Computed values

Q: What does transition-state theory on RPBE//r2SCAN+rVV10 give for the etch step (*Ge)GeCl3 + H(g) → *Ge• + GeHCl3(g) (H• breaking the last Ge-Ge back bond; once the site has reacted with 2 Cl2) on Si0.5Ge0.5(100)-2×1 with one Cl saturating the dangling bond of each dimer atom (at a site with one Ge that starts bonded to Cl at 2.17, Cl at 2.17, Cl at 2.19 and Ge at 2.57 Å, whose 2.57 Å bond breaks, 1.22 nm² cell) (remark: r2SCAN+rVV10 missed its lab check on barriers; a lower path may exist; includes the strain of a crowded layer; one random arrangement of the alloy; semilocal DFT tends to lower or remove radicals' barriers)?
A: The common logarithm of the rate in s⁻¹ per empty site for crossing the barrier from the gas at 1 Torr and 25 °C is -2.9, the common logarithm of the rate in s⁻¹ per empty site for crossing the barrier from the gas at 1 Torr and 250 °C is 0.5 and the common logarithm of the rate in s⁻¹ per empty site for crossing the barrier from the gas at 1 Torr and 600 °C is 2.4.

Task: estimate the harmonic transition-state theory on r2SCAN+rVV10//rev-vdW-DF2 result for CCHCHCCHC* → CHCCHCHC* + C* on the Mo/Si-terminated (110) facet of tetragonal MoSi2 (remark: the same calculation in rev-vdW-DF2 missed its lab check on barriers).
Answer: log₁₀ of the forward rate constant k_f (s⁻¹) at 200 °C -4.2, log₁₀ of the forward rate constant k_f (s⁻¹) at 300 °C -1.1, log₁₀ of the forward rate constant k_f (s⁻¹) at 400 °C 1.2 and log10(k_rev/s⁻¹) at 300 °C, per site at unit coverages -1.5

Q: What does r2SCAN meta-GGA give for an O atom (bonded to 3 Ga; 3.80 Å from the defect) at an O vacancy holding one H (charge +1; as H on metal; the missing O was bonded to 3 Ga; nearest metals Ga at 2.0 Å, Ga at 2.1 Å, Ga at 2.2 Å, In at 3.5 Å and In at 3.7 Å) in non-crystalline In-Ga oxide of metal composition In:Ga = 1:5 (remark: not checked against measurements; a learned potential made the glass; without the cell's charged background, about 0.2 eV higher per unit of positive charge; with the core hole its sign may differ)?
A: The O 1s BE shift (initial state only) vs. mean O BE of the defect-free film is 0.51 eV and the initial-state ΔBE(O 1s) vs. the same atom without the defect is 0.07 eV.

Q: What does HSE06+D3(BJ) give for an O vacancy near the interface between amorphous SiO2 and monolayer MoS2, SiO2 on top (3.2 Å into the amorphous SiO2 from interface 2, at a site bonded to 2 Si) (remark: one site in one model)?
A: The spin-only total magnetic moment of the supercell, charge state +2 is 0.00 μ_B and the minimum Si–Si distance across the vacancy (q = +2) is 4.45 Å.

Task: estimate the r2SCAN+rVV10 result for a single Co adatom on Cu(111) with a quarter monolayer of C (remark: this method missed its lab check on metal adatoms; the adatom is metastable, as it's lower once it enters or rearranges the surface; functionals disagree on its spin; the added element's arrangement is assumed).
Answer: adsorption energy relative to the free atom (negative = bound) -5.896 eV

Q: What does HSE06 hybrid DFT give for Ru on the In site in InP (in its lowest form at each charge) (remark: the spin is unsure)?
A: The ε(0/-1) − E_VBM at ΔV/V = -1.5% (hydrostatic) is 1.277 eV, the ε(0/-1) − E_VBM at ΔV/V = +1.5% (hydrostatic) is 1.254 eV, the thermodynamic transition level 0/-1 above the valence band edge for -2% biaxial strain on (001), in the most stable defect orientation is 1.237 eV, the thermodynamic transition level 0/-1 above the valence band edge for +2% biaxial strain on (001), in the most stable defect orientation is 1.062 eV, the (0/-1) charge transition level above the VBM at -1% strain under uniaxial stress along [110], most favorable defect orientation is 1.195 eV and the (0/-1) charge transition level above the VBM at +1% strain under uniaxial stress along [110], most favorable defect orientation is 1.245 eV.

Task: estimate the HSE06 ΔSCF on r2SCAN+rVV10 geometries result for a surface O atom (bonded to H and Zr, and to C of the adsorbate; donating an H bond to O; 0.5 Å above the adsorbate-free surface's top heavy atom) beside intact adsorbed acetone on (-111)-oriented monoclinic ZrO2 after surface hydroxylation (4.5 × 10¹⁴ OH/cm² in bridging sites) (coverage 0.75 per nm²) (remark: its lab check passed, but had no case like this; a bond of the surface opens).
Answer: O 1s BE (vs. E_vac of the adsorbate-free surface, one-point calibration to experiment) 537.17 eV and oxygen 1s core-electron binding energy shift (ΔCEBE) from the same level in the substrate 2.53 eV

Q: What does RPBE//r2SCAN+rVV10 give for the etch step (*CH2)SiF3 + HF(g) + H2O(g) → *CH3 + H2O(g) + SiF4(g) (HF breaking the last Si-C back bond, with H2O as the proton's relay) on α-cristobalite SiO2(101) surface with 4.9 single silanols/nm² (1.63 nm² cell) (remark: r2SCAN+rVV10 missed its lab check on barriers)?
A: The activation energy from the adsorbed state is 2.10 eV, the ΔE_TS vs. isolated reactants is 1.20 eV and the energy barrier for the back reaction from the adsorbed product complex is 2.43 eV.

Task: estimate the PBEsol on HSE06 geometries result for F on the O site adjacent to Ca on the Hf site in monoclinic HfO2 (charge 0, spin 1/2, on the O site with 3 Hf at a mean 2.08 Å, about C1 symmetry, nucleus: O with 1 O at 2.13 Å and 4 Hf at 2.21 to 2.34 Å, 2.13 Å from the atom with the most spin) (remark: this charge is never the stable one).
Answer: ¹⁷O isotropic hyperfine coupling constant -49.6 MHz, ¹⁷O anisotropic HFCC A_aniso (A∥ = A_iso + 2A_aniso) -54.3 MHz, ¹⁷O quadrupole coupling constant -5.27 MHz and atomic spin population (Voronoi partitioning) 0.346 electrons

Task: estimate the rev-vdW-DF2 result for HCOOH adsorbed on Ru(0001) with a precoverage of 4.9 C2H5 nm⁻² (1.02 nm² cell) (remark: the layer has a lower arrangement that the search missed; the search may have missed a lower arrangement of the layer).
Answer: smallest bond length between O of the adsorbate and Ru of the surface 2.22 Å, r_max(O–C), adsorbate-internal bonds 1.31 Å, intramolecular C–H bond length of the adsorbed species 1.10 Å and intramolecular O–H bond length of the adsorbed species 1.05 Å

Task: estimate the harmonic transition-state theory on rev-vdW-DF2 result for the reaction SiH3N(CH3)2* → N(CH3)2* + SiH3* on Si-terminated CoSi2(111) precovered with 6.3 CH2CHCH2 per nm² (1.12 nm² cell) (remark: this method missed its lab check on clean surfaces' barriers; the surface itself rearranges; the barrier may be too high, as the path starts above the reactants' lowest state; the layer rearranges into a higher form than its reference, and a lower one may exist; the search may have missed a lower arrangement of the layer; the barrier may be too low, as DFT didn't follow the whole path; a lower path may have been missed; may be too fast, as any rise to the separated fragments isn't counted).
Answer: log₁₀ of the forward rate constant k_f (s⁻¹) at 200 °C -66.8, log₁₀ of the forward rate constant k_f (s⁻¹) at 300 °C -53.6 and log₁₀ of the forward rate constant k_f (s⁻¹) at 400 °C -44.4

Task: estimate the DD-RSH-CAM result for Pt on the Be site in bromellite (BeO).
Answer: d_NN(Pt–Be) at q = -4 2.16 Å and off-centre displacement of the Pt atom at charge -4 0.08 Å

Q: What does rev-vdW-DF2 give for Sc in place of one Rh atom 4.3 Å below the Rh(111) surface?
A: The h_Sc above the clean-surface top atomic plane is -4.32 Å, the Sc off-centering distance is 0.02 Å, the Sc–Rh NN distance is 2.69 Å, the AIM atomic charge q_Sc is 1.43 e and the largest atomic displacement in the host lattice is 0.08 Å.

Task: estimate the HSE06 hybrid DFT result for Er on the Al site in monoclinic Al7BN8 (Cm) (an ordered alloy, on the 4b site with 4 N neighbours at a mean 1.90 Å) (remark: the carriers may be the host's own; the host's gap may be too narrow; 4f levels left out).
Answer: transition level (0/2+) above E_v 1.09 eV and transition level (0/2+) below E_c 3.96 eV

Q: What does ωB97M-V/SMD//B3LYP-D4 with no outer waters give for the aqueous [La(C3H2O4)2(H2O)7]⁻ ion (tricapped trigonal prismatic, singlet, ligand bound by 2 carboxyl O; ligand, in any protonation state: malonate)?
A: The highest occupied MO energy is -9.665 eV, the LUMO energy (may be a diffuse state) is 0.561 eV, the implicit solvation energy is -408.3 kJ/mol and the dipole moment μ about the centre of mass is 4.56 D.

Task: estimate the r2SCAN with HSE06 band edges result for Au on Ga's site in GaAl7N8 (Cm) (an ordered alloy) (remark: spin-orbit coupling matters here, and is left out; less sure for a partly filled d or f shell; the host's gap may be too narrow).
Answer: donor level (0/+) above E_v 1.39 eV, donor level (0/+) below E_c 3.84 eV, acceptor level (−/0) above E_v 2.24 eV, acceptor level (−/0) below E_c 2.99 eV, double acceptor level (2−/−) above E_v 2.83 eV and double acceptor level (2−/−) below E_c 2.40 eV

Task: estimate the HSE06 hybrid DFT result for Bi on the Zn site in ZnO (charge +2, spin 1/2, about C3v symmetry, nucleus: O with 3 Zn at 2.06 to 2.07 Å and 1 Bi at 2.11 Å, 3.38 Å from the atom with the most spin).
Answer: local p-channel spin population (PAW-sphere projection) 0.142 electrons

Task: estimate the r2SCAN on r2SCAN+rVV10 geometries result for a C atom (in a molecule with no bond to the surface; bonded to 3 H and N; one of 4 alike) of intact adsorbed Hf(NEtMe)4 on (0001)-oriented α-Al2O3 with its surface hydroxylated to 15.3 bridging OH per nm² (coverage 0.73 per nm²).
Answer: Bader charge on C in the ground state 0.34 e, Bader atomic charge q(C) in the core-hole final state, hole charge counted -0.76 e, increase in the adsorbate's Bader electron population with the core hole (an overestimate of the charge transfer) 0.07 and range (max − min) of C 1s shifts over like atoms in the initial-state approximation 0.23 eV

Q: What does r2SCAN meta-GGA give for GaSb (F-43m) with Tl replacing 3.12% of the Ga atoms (5.5×10²⁰ cm⁻³) (periodic array of neutral dopants, at the undoped r2SCAN+rVV10 lattice, no spin-orbit coupling) (remark: not checked against measurements)?
A: The dopant-induced VB edge shift (host-core reference) is 0.027 eV, the spectral weight P_Km(k) of the valence band edge state is 98 %, the percentage contribution of thallium to the valence band maximum (VBM) is 1.1 %, the host-core-aligned shift of the conduction band minimum (CBM) with doping is 0.001 eV, the unfolded spectral weight of the conduction band minimum is 100 % and the thallium character of the conduction band edge is 1.1 %.

Q: What does r2SCAN+rVV10 give for the etch step *La + *OH + HF(g) → *La-F + H2O(g) (HF turning OH into H2O) on hydroxylated hexagonal La2O3(0001), with 10.0 OH per nm² (1.20 nm² cell) (remark: not checked against measurements; the surface has many forms, and lower ones may exist; the surface is metastable, as it has a lower form)?
A: The energy change on adsorption of the intact reactant (negative if bound) is -1.10 eV, the energy of reaction for infinitely separated reactants and products is -0.74 eV, the reaction energy from separated reactants to separated products at the most favorable site found is -0.90 eV and the reaction energy from separated reactants to adsorbed products is -1.43 eV.

Task: estimate the RPBE//rev-vdW-DF2 result for the conversion of adsorbed SiH4 to adsorbed SiH3 plus adsorbed hydrogen on Ir(111) covered beforehand by 1.9 hfac per nm² (1.61 nm² cell, hfac: hexafluoroacetylacetonate) (remark: not checked against measurements; it may split as it lands; a bond is so stretched that an adsorbate may be little more than its pieces; an adsorbed state may be short-lived).
Answer: ΔE of reaction with adsorbates at infinite separation -1.09 eV

Q: What does r2SCAN on HSE06 geometries give for a substitutional Sb impurity adjacent to a substitutional Au impurity in Si (charge -1, spin 1/2, about Cs symmetry, nucleus: Sb with 3 Si at 2.53 Å and 1 Au at 2.64 Å, part of the defect, 2.64 Å from the atom with the most spin) (remark: the isotropic part lacks core polarization; in a test radical the isotropic part was over 25% off the all-electron value)?
A: The isotropic HFCC a_iso of antimony-121 is -74.0 MHz and the axial hyperfine parameter b of ¹²¹Sb (A∥ = A_iso + 2b) is -2.11 MHz.

Task: estimate the PW6B95-D3(BJ)//ωB97X-D3(BJ) result for the metathesis reaction Sn(CH3)4 + BH3 → SnH(CH3)3 + BH2CH3 in the gas phase (remark: not checked against measurements).
Answer: enthalpy change from reactants to products at 298 K -33.5 kJ/mol

Q: What does transition-state theory on HSE06-D3(BJ)//r2SCAN+rVV10 give for the reaction Sn (adatom) + Si (top layer) → Sn (top layer) + Si (adatom) (an adatom's exchange into the top layer) on clean Si(001)-2×1, strained by +1.5% in its plane (2.44 nm² cell) (remark: not checked against measurements; a higher saddle may lie on the way; its electronic state is in doubt)?
A: The log k (base 10, s⁻¹), 400 °C is 3.2, the log k (base 10, s⁻¹), 600 °C is 5.4, the log k (base 10, s⁻¹), 800 °C is 6.8 and the log k (base 10, s⁻¹), 1000 °C is 7.7.